A-lanthanum oxide, Li_La defect / r²SCAN / distance from the Li atom to its nearest neighbour, O (charge 0) 1.99 Å / displacement of the Li atom from the lattice site (charge 0) 0.58 Å / distance from the Li atom to its nearest neighbour, O (charge -2) 2.06 Å / displacement of the Li atom from the lattice site (charge -2) 0.74 Å
HfO2 (hafnium oxide) (space group #137), Li_Hf defect / DD-RSH-CAM / distance from the Li atom to its nearest neighbour, O (charge +2) 2.01 Å / displacement of the Li atom from the lattice site (charge +2) 0.44 Å / distance from the Li atom to its nearest neighbour, O (charge +1) 1.98 Å / displacement of the Li atom from the lattice site (charge +1) 0.50 Å / distance from the Li atom to its nearest neighbour, O (charge -1) 1.97 Å / displacement of the Li atom from the lattice site (charge -1) 0.35 Å